At the r²SCAN level, the (10-1) surface of Y5Pt2O12 (C2/m) shows a surface energy of 1.29 J/m2.
According to r²SCAN, the (10-12) facet of Zr₄GeC₃ (P6₃/mmc) has a surface energy of 2.24 J/m2.